| Crystal | Symmetry | Theory | Computed E$_{gap}$ [eV] |
|---|---|---|---|
| hexagonal EuB$_{2}$O$_{3}$F$_{2}$ | P6$_{3}$cm | r2SCAN+rVV10 | 2.5 |
| hexagonal HgAuNp | P6$_{3}$/mmc | DFT-r2SCAN | 0.0 |
| tetragonal MnLiRbTe$_{2}$ | I-4m2 | r2SCAN+rVV10 | 2.0 |
| monoclinic Cu$_{2}$O$_{3}$ | P2$_{1}$/m | r2SCAN+rVV10 | 0.0 |